First-principles data

| crystal | symmetry | functional | remark | energy of mixing from CaYPTe and CaYPS in the R3m structure [meV/atom] |
|---|---|---|---|---|
| monoclinic Y₃Ca₃P₃TeS₂ | #8 | AM05 | doubtful: it includes the strain energy of another functional's geometry | 23.50 |